Calculated properties

Formula, System, Theory, Remark, Smallest-magnitude principal value of the ²⁹Si hyperfine tensor [MHz], Intermediate-magnitude principal value of the ²⁹Si hyperfine tensor [MHz], ²⁹Si principal hyperfine coupling constant of largest magnitude [MHz]
c-elemental silicon, "substitutional Te neighboring F in an interstitial position (Te(Si)–F(i)), charge 0, spin 1/2, about C3v symmetry, nucleus: Si with 4 Si at 2.36 Å, 4.49 Å from the atom with the most spin, mean of 3 alike", HSE06, the cell is far too small for this state; sensitive to the k-mesh; the isotropic part lacks core polarization, -24.0, -24.1, -24.1
4H-carborundum, "B-on-C substitution neighboring a Sc-on-Si substitution (B(C)–Sc(Si)), 4H polytype, charge -1, spin 1/2, on the hexagonal site of C and the quasi-cubic site of Si, about Cs symmetry, nucleus: Si with 3 C at 1.88 to 1.89 Å and 1 B at 1.91 Å, 1.91 Å from the atom with the most spin", HSE06, the isotropic part lacks core polarization, 25.3, 30.8, 34.0